Simulation summary

Task: estimate the r2SCAN result for the (0001) surface of Sr2SeCl2 in P-3m1.
Answer: ionization potential 6.5 eV